crystal & system & functional & remark & ZPE correction to ΔE_rxn (product relative to separated reactants) [eV] \\
\hline
silicon (100) surface in the 2×1 reconstruction with one hydrogen atom at each end of every dimer & etch step (*Si)2(*SiH)SiF + HF(g) → (*Si)(*SiH)SiF2 + *SiH (HF breaking the Si-Si back bond; doped with As; As in place of a subsurface Si, two bonds from the site), 1.18 nm² supercell & r2SCAN+rVV10 & a state is metallic, and so sensitive to the k-mesh; for very heavy doping, and the dopant's effect is uncertain by about 0.1 eV & 0.02 \\